BeHgGe2As4 [I-4] / r2SCAN / atomic volume: 22 A^3/atom
K2TbCl5 [Pnma] / HSE06 (remark: 4f levels left out) / calculated bandgap energy: 6.4 eV
CaAg3Ga2(20-21) slab [P6/mmm] / r2SCAN / surface energy per unit area: 0.8 J m⁻²
Zr2NiRu [Fm-3m] / r2SCAN / K0: 162 GPa
Fe2Al9 [P21/c], (10-2) surface / r2SCAN / surface energy per unit area: 1.4 J m⁻²
La4Rh3Si [Pmm2] / r2SCAN / theoretical density: 7.59 g/cm³ / E_compound − E_competing phases: 58 meV per atom / atomisation energy per atom: 5.36 eV atom⁻¹ / DOS at the Fermi level: 0.59 per eV per atom
Ba2Bi(112) slab [I4/mmm] / r²SCAN+rVV10 / vacuum work function: 2.5 eV
Fe8Co2Ga(11-1) slab [C2/m] / r2SCAN / surface energy per unit area: 2.5 J m⁻²
ZnAl2Se2S2(100) slab [C2] / r²SCAN+rVV10 / surface energy per unit area: 0.7 J m⁻²
Li2MgCl4(110) slab [Imma] / r2SCAN / surface energy per unit area: 0.3 J m⁻²
Sr(N3)2 [Fddd], temperature: 100 / r2SCAN / r2SCAN Boltzmann-transport lattice thermal conductivity κl along the best-conducting direction at 100 K: 8.28 W/(m·K) / average LTC at 100 K excluding isotope scattering, from r2SCAN Boltzmann transport calculations: 6.95 W/(m·K) / 4ph scattering rate Γ_4ph normalised by the total rate for heat-carrying modes at 100 K (BTE with r2SCAN force constants): 24.9 % / phonon mean free path at which the normalized cumulative κL reaches 0.5 (BTE with r2SCAN, T = 100 K): 60.7 nm / phononic thermal conductivity κph parallel to the crystallographic a axis at 100 K from the BTE at the r2SCAN level: 6.82 W/(m·K) / BTE-calculated b-direction phonon thermal conductivity κph at 100 K in r2SCAN: 8.28 W/(m·K)
Ag3HgBr3 [C2/m] / r²SCAN+rVV10 / atomic volume: 27 A^3/atom